First-principles data

Within PBEsol+SOC, MnRu (space group Imma) is found to have a net magnetic moment μ of 1.6 μB per atom.
Within PBEsol+SOC, Fe$_{2}$AgIn$_{3}$ (space group P4/mmm) is found to have a net magnetic moment μ of 0.7 μB per atom.
bismuth cobaltite (space group R3m) was studied in r2SCAN, where its net magnetic moment μ equals 0.5 μB per atom.
Within HLE17, TiNbV$_{2}$N$_{4}$ (space group P4/mmm) (using the ZrNbV$_{2}$N$_{4}$ cell parameters) is found to have a net magnetic moment μ of 0.6 μB per atom.
PtNO$_{2}$F$_{6}$ (space group Cmmm) (uniaxial strain ε = -1.6% along [010]) was studied in rev-vdW-DF2, where its net magnetic moment μ equals 0.1 μB per atom.
Within HSE06, MnGeSe4 (space group P2/m) (spins ferromagnetic) is found to have a net magnetic moment μ of 0.5 μB per atom.
Fe$_{3}$CoPt$_{2}$ (space group P2/m) (-3.6% biaxial strain parallel to (010)) was studied in TM, where its net magnetic moment μ equals 1.8 μB per atom.
Within PBEsol, Mg$_{2}$GdAu (space group I4/mmm) is found to have a net magnetic moment μ of 0.0 μB per atom.